{"formula": "Hf₃Zr₆Ti₃Fe₂Se₄", "sg": "No. 157", "xc": "HSE", "remark": "doubtful: it includes the strain energy of another functional's geometry", "excess enthalpy over a mechanical mixture of P31m Hf₃Zr₃FeSe₂ and P31m Zr₃Ti₃FeSe₂ [meV atom⁻¹]": 38.83}